When the initial uptake of tricarbonyl(trimethylenemethane)ruthenium after the inhibitor hexanethiol (100 Pa; a full layer wherever it stays) on bare TiN(100) versus amorphous SiO2 with 4.1 OH per nm² (precursor at 10 Pa) is calculated with transition-state theory on optB88-vdW//r2SCAN+rVV10 (no better than guessing on published processes) (remark: r2SCAN+rVV10 missed its lab check on sticking probabilities; first steps on ideal surfaces, not a film's selectivity; one patch of a glass that a learned potential made; the reference surface relaxed to a lower form; the slab has a lower form; this approach missed its lab check on selectivity; uptake on TiN(100) may be too low), the log₁₀ of the uptake-rate ratio of TiN(100) to SiO2 at 150 °C is -79.1.